{"formula": "Sc4CoRu3", "sg": "I4/mmm", "case": "(213) surface", "xc": "r2SCAN meta-GGA", "electron work function [eV]": 3.5}
{"formula": "Rh2NbAl", "sg": "Fm-3m", "xc": "r2SCAN meta-GGA", "theoretical band gap [eV]": 0.0}
{"formula": "tetragonal As3 Na1 Ni4", "sg": "P4/mmm", "xc": "r2SCAN meta-GGA", "volume [Å^3/atom]": 15}
{"formula": "AuSbTe", "sg": "C2/c", "xc": "r2SCAN+rVV10", "volume [Å^3/atom]": 27}
{"formula": "LaCd3As3", "sg": "Cmcm", "xc": "an optimally tuned hybrid (PBE-based)", "tuned short-range Hartree–Fock exchange fraction [%]": 31.4, "position variance ⟨r²⟩ − ⟨r⟩² of the tuning Wannier function [Å²]": 3.96}
{"formula": "tetragonal Bi1 Ga7 Mg4 N16 Sn4", "sg": "I-4", "xc": "r2SCANh", "volume [Å^3/atom]": 13}
{"formula": "monoclinic ZnC2O4·2H2O", "sg": "C2/c", "xc": "HSE06 hybrid DFT", "theoretical band gap [eV]": 5.1}
{"formula": "orthorhombic B1 N2 Zr4", "sg": "Cmmm", "case": "(201) facet", "xc": "r2SCAN meta-GGA", "remark": "on (201), with the saddle 0.06 eV below the gas", "r2SCAN H2(g) dissociative chemisorption barrier [eV]": 0}
{"formula": "orthorhombic Cd1 Na1 Tb1 Te3", "sg": "Cmcm", "xc": "r2SCAN+rVV10", "bulk modulus K [GPa]": 26}
{"formula": "orthorhombic Ba1 Mg2 O3", "sg": "Immm", "xc": "r2SCAN meta-GGA", "theoretical minimum vertical gap between the valence and conduction bands [eV]": 4.04}
{"formula": "orthorhombic Mn1 Rh1 Si1", "sg": "Pnma", "xc": "r2SCAN, from the Fermi surface", "⟨ω_p⟩ [eV]": 3.25}
{"formula": "orthorhombic Ga1 Pt5 Sc2", "sg": "Pbam", "xc": "r2SCAN meta-GGA", "formation enthalpy [eV per atom]": -1.1}
{"formula": "chalcopyrite CdSnAs2", "sg": "I-42d", "case": "(101) facet", "xc": "r2SCAN meta-GGA", "surface energy γ [J/m2]": 0.6}
{"formula": "hexagonal Mg2 O8 Sn3", "sg": "P6_3mc", "xc": "HSE06 hybrid DFT", "theoretical band gap [eV]": 4.0}
{"formula": "monoclinic Li1 Sb1 Se3 Sn1", "sg": "P2_1/c", "xc": "r2SCAN+rVV10", "crystallographic density D_x [g/cm^3]": 5.32, "energy above the lowest-energy combination of other phases [meV per atom]": 25, "E_coh [eV per atom]": 3.28}
{"formula": "orthorhombic Bi1 In1 Te1", "sg": "Pnma", "xc": "r2SCAN+rVV10", "formation enthalpy [eV per atom]": -0.3}